{"formula": "ScGaSi₂O₇", "sg": "C2", "xc": "RPA@r2SCAN", "remark": "doubtful: the cell and its end members may not have kept one structure", "energy of mixing from Sc2Si2O7 and Ga2Si2O7 in the C2/m structure [meV/atom]": 8.491}